DFT results

wurtzite GaN (space group P63mc), interstitial Fe, net spin 5 μB at charge +3 and 4 μB at charge +2 / HISS (remark: such barriers missed their lab check, and real ones can be far lower) / ΔEb for hole capture, q = +2 (classical, from potential energy curves along the configuration coordinate) 0.07 eV / nonradiative hole capture barrier in the Marcus approximation, charge state +2 before capture 0.07 eV
monoclinic HfO2 (space group P21/c), W on Hf's site next to a vacancy of O, on the O site with 3 Hf neighbours at a mean 2.08 Å, net spin 2 μB at charge +2 and 1 μB at charge +1, in a metastable form at charge +2 and +1 / HSE06 hybrid DFT (remark: such barriers missed their lab check, and real ones can be far lower) / classical electron trapping barrier from configuration-coordinate potential energy curves, defect charge +2 before capture 0.50 eV / Marcus barrier height for electron trapping at the defect with charge +2 0.45 eV
HfZrO4 (space group Pc), vacancy of O next to interstitial H, on the O site with 2 Hf + 1 Zr neighbours at a mean 2.11 Å, net spin 0 μB at charge +3 and 1 μB at charge +2 / HISS (remark: one charge is never the lowest (negative U); the pair isn't bound at some charges; the host also self-traps holes; such barriers missed their lab check, and real ones can be far lower) / ΔEb for hole capture, q = +2 (classical, from potential energy curves along the configuration coordinate) 2.26 eV / nonradiative hole capture barrier in the Marcus approximation, charge state +2 before capture 1.83 eV
β-gallium oxide, Be_Ga center, Ga sublattice position coordinated by 4 O atoms, mean separation 1.84 Å, total spin magnetization 2 μB (charge state +1), 1 μB (charge state 0) / DD-r2SCAN (remark: the same atoms are lower as another defect; the carrier changes its orbital on the way; from an extrapolated curve; such barriers missed their lab check, and real ones can be far lower) / classical electron trapping barrier from configuration-coordinate potential energy curves, defect charge +1 before capture 1.45 eV